Calculated properties

| Compound | Symmetry | Functional | net magnetic moment μ [μ_B/atom] |
|---|---|---|---|
| EuMg₂Ag | Cmcm, orthorhombic | HSE06 | 1.84 |
| GdScCu₂O₂Te₂ | P4mm, tetragonal | AM05+U | 0.88 |